one N atom replacing one O atom in amorphous In-Ga-Zn oxide (In:Ga:Zn atomic ratio 1:2:1), O site, d(Ga–O) = 1.88, 1.93, 1.98 Å in the defect-free cell | HISS (remark: a learned potential made the glass; not checked against measurements, and a related check on crystals missed; one site in one model; includes a lasting rearrangement of the glass) | E$_{CBM}$ - E(+1/-1) 1.45 eV | E(+1/-1) - E$_{VBM}$ 2.14 eV
AlRe$_{2}$ (I4/mmm), Al$_\text{i}$ defect | RPBE + dilute-defect thermodynamics (remark: not checked against measurements; a host atom left its site as it relaxed) | E$_{f}$,eff (low T, stoichiometric composition) 7.05 eV
the aqueous cleavage of the Si-Si bond of SiF-Si at a corner of a ten-atom cage cut from silicon and capped with H, as on a (111) face (a cluster model of silicon) by HF, 3 further explicit waters, etchant at 1 mol/L, associative path | ωB97M-V/C-PCM//B3LYP-D4 (remark: this method missed its lab check; a lower path may exist) | largest free energy barrier at 25 °C measured from the reactants or any preceding minimum 117.3 kJ/mol | log10(k$_{Eyring}$/s⁻¹) per bond at 25 °C with 1 mol/L etchant -7.8
SiHCH3* dissociation to SiCH3* + H* at the (111) surface of nickel | r²SCAN+rVV10//rev-vdW-DF2 (remark: not checked against measurements) | ΔE of reaction with adsorbates at infinite separation -0.29 eV
CCHCC(C)O* fragmentation step giving CCHC* + CCO* on an Ir(211) slab | harmonic transition-state theory on optB88-vdW//rev-vdW-DF2 (remark: the same calculation in rev-vdW-DF2 missed its lab check on barriers) | log10(k$_{f}$/s⁻¹) at 200 °C 4.0 | log10(k$_{f}$/s⁻¹) at 300 °C 5.7 | log10(k$_{f}$/s⁻¹) at 400 °C 6.9 | lg(k$_{rev}$/s⁻¹) at 300 °C, site-normalised, unit coverages 2.6
vapor-phase conversion of RhH(CO)$_{3}$ into RhH$_{2}$(SiHCl$_{2}$)(CO)$_{3}$ via SiH$_{2}$Cl$_{2}$ oxidative addition | ωB97X-D3(BJ) | q$_{Hirshfeld}$(Rh) in the first reactant 0.07 e | r(Si-H) for the reacting bond of reactant 2 1.47 angstrom | MBO(Si–H) for the reacting bond in the second reactant 0.94 | Hirshfeld charge on Si in the second reactant 0.35 e
Sb-substituted 3C-SiC (F-43m) at a doping level of 1.8×10²¹ atoms/cm³ (3.7% of Si lattice positions), regularly spaced neutral dopants, constrained to the pristine r2SCAN cell, no SO coupling | HSE06 on r²SCAN geometries (remark: not checked against measurements) | band velocity at the Fermi surface normalized to the undoped band's (corrected for the dopant array's band folding) 1.02 | spectral weight of the band crossing E$_{F}$ after unfolding 99 % | fraction of the band's weight on antimony at the Fermi surface 9.1 % | projected weight of the undoped band on the atom to be replaced, at the Fermi surface 2.5 %
L12 Ni3Sn (Pm-3m), r2SCAN structure | HSE06 + Boltzmann transport with a constant mean free path (remark: not checked against measurements) | three-axis average of the transverse orbital MR at a field-mean free path product of 100 T nm 1.9 % | three-axis average of the transverse orbital MR at a field-mean free path product of 1000 T nm 85 % | ordinary (orbital) longitudinal magnetoresistance averaged over three axes at a field–mean-free-path product of 100 T nm 1.4 % | ordinary (orbital) longitudinal magnetoresistance averaged over three axes at a field–mean-free-path product of 1000 T nm 42 %